* lithium calcium manganese fluoride (LiCaMnF$_{6}$) (#15): HSE06 largest magnitude of the magnetisation integrated over one Mn-centred atomic sphere 3.27 μB
* Ca2Al (Pnma): r2SCAN average volume per atom 31 Å³ per atom
* iron cobalt silicide (Fe$_{8}$Co$_{2}$Si) (#12): r2SCAN Fe 3d PDOS at E$_{F}$ (states/eV/Fe atom) 0.42, Co 3d PDOS at E$_{F}$ (states/eV/Co atom) 0.30, Si 3p PDOS at E$_{F}$ (states/eV/Si atom) 0.23
* Ti6C2O2N (C2/m): r2SCAN elastic tensor component C$_{11}$ 407 GPa, elastic tensor component C$_{12}$ 127 GPa, elastic tensor component C$_{13}$ 138 GPa, elastic tensor component C$_{22}$ 404 GPa, elastic tensor component C$_{23}$ 133 GPa, elastic tensor component C$_{33}$ 353 GPa
* Ba2LaCrO6 (C2/m): r²SCAN+U magnitude of C$_{Q}$(La) 21.9 MHz, highest La NQR frequency 4.53 MHz, principal EFG component V$_{zz}$ at the Cr site 9.15 ×10²¹ V/m², asymmetry parameter of the electric field gradient at Cr 0.56, magnitude of C$_{Q}$(Cr) 33.2 MHz, highest Cr NQR frequency 17.4 MHz
* intermetallic Mn$_{2}$Pd$_{3}$Ga (#65): r2SCAN largest spin magnetic moment in an atom-centered sphere 4.21 μB
* B$_{2}$Ir$_{5}$Mg$_{2}$P (#127): r2SCAN minimum iridium–boron bond distance d$_{min}$ 2.17 Å, minimum iridium–phosphorus bond distance d$_{min}$ 2.52 Å, minimum magnesium–boron bond distance d$_{min}$ 2.62 Å
* manganese cobalt antimonide (Mn$_{3}$Co$_{4}$Sb) (#139): r2SCAN elastic shear modulus 109 GPa, Young's modulus 276 GPa, Poisson's ratio 0.26, mass density 8.75 g cm⁻³, B 192 GPa, elastic anisotropy index Aᵁ 0.58
* Na2SrMg(PO4)2 (P21/c): r2SCAN theoretical direct band gap 6.06 eV
* CsRbH2 (P4/mmm): r²SCAN+rVV10 ΔE$_{hull}$ 17 meV atom⁻¹, atomisation energy per atom 1.84 eV per atom, mass density 3.15 g cm⁻³
* CoSiF$_{6}$·6H$_{2}$O (#2): r²SCAN+U+rVV10 E$_{VBM}$ − E$_{VBM}$(opposite spin) 0.50 eV, opposite-spin conduction band edge above the CBM 0.73 eV
* BrHoO$_{4}$W (#2): r2SCAN elastic tensor component C$_{44}$ 15.4 GPa, elastic tensor component C$_{55}$ 27.0 GPa, elastic tensor component C$_{66}$ 17.9 GPa, elastic tensor component C$_{14}$ -1.7 GPa, elastic tensor component C$_{15}$ 4.9 GPa, elastic tensor component C$_{16}$ 4.9 GPa
* Zr3Pt12Ga (P4/mmm): r2SCAN avg. Im ε$_{inter}$ for λ from 800 to 2500 nm 23
* rhombohedral perovskite CoLaO$_{3}$: r²SCAN+U n-type DOS effective mass 2.1 mₑ, CB effective density of states at room temperature 7.7e+19 cm^-3, energy separation to the next conduction band 0.14 eV, opposite-spin CB edge relative to the overall CB minimum 0.18 eV, effective mass (holes) 2.1 mₑ, hole DOS mass m$_{dh}$ 2.3 mₑ
* C$_{15}$H$_{12}$Cl$_{2}$N$_{2}$O$_{2}$ (#2): r²SCAN+rVV10 energy separation between the two highest valence bands 0.09 eV
* Ag2Au5Ga (Pbam): r2SCAN ε$_{2}$^inter(3 eV) 6.5, ε$_{2}$^inter(5 eV) 4.7
* La2YAg (P4mm): r2SCAN number of interstitial electrons per formula unit 0.04
* magnesium manganese oxide (MgMn$_{4}$O$_{8}$) (#166): r²SCAN+U average volume per atom 11 Å³ per atom
* intermetallic Mg$_{4}$HfIn$_{7}$ (#164): r2SCAN unscreened plasma energy of the conduction electrons 5.91 eV, minimum unscreened plasma energy over polarizations 2.91 eV, lowest bulk plasmon energy 11.89 eV, negative of the ratio of the real to the imaginary part of the permittivity at 633 nm 0.92, opaque-surface solar absorptance α$_{sol}$ 19 %, VLT (10 nm film) 12 %
* CsRbSeS (P3m1): r²SCAN+rVV10 principal EFG component V$_{zz}$ at the Cs site 0.64 ×10²¹ V/m², asymmetry parameter of the electric field gradient at Cs 0.00, magnitude of C$_{Q}$(Cs) 0.053 MHz, highest Cs NQR frequency 0.011 MHz, principal EFG component V$_{zz}$ at the Rb site 2.75 ×10²¹ V/m², asymmetry parameter of the electric field gradient at Rb 0.00
* nickel tin sulfide (Ni$_{3}$SnS$_{4}$) (#5): r2SCAN ⟨q$_{Bader}$⟩(Ni) 0.58 e, ⟨q$_{Bader}$⟩(Sn) 1.41 e, ⟨q$_{Bader}$⟩(S) -0.79 e
* intermetallic Ti$_{5}$CrIr$_{4}$ (#123): r2SCAN average volume per atom 15 Å³ per atom
* GeSe$_{2}$Sr (#15): r²SCAN+rVV10 energy separation between the two highest valence bands 0.28 eV
* EuLiO$_{12}$P$_{4}$ (#15): r2SCAN elastic shear modulus 32.2 GPa, Young's modulus 81.2 GPa, Poisson's ratio 0.26, mass density 3.49 g cm⁻³, B 55.0 GPa, elastic anisotropy index Aᵁ 1.2